MACE-MPA-0 (machine-learned potential) predicts that Bi2O2Se (#139) (4.5 GPa) has a lowest zone-centre optic mode frequency (negative when imaginary) of 64.90 cm-1.